{"formula": "SrAg3F12", "sg": "R-3c, rhombohedral", "xc": "hybrid DFT (HSE06)", "computed energy gap for one spin direction [eV]": 3.90}